compound, system, method, formation energy E_f [eV]
trigonal NbLiO3, "neutral Nb vacancy, Nb-rich", r2SCAN, 13.8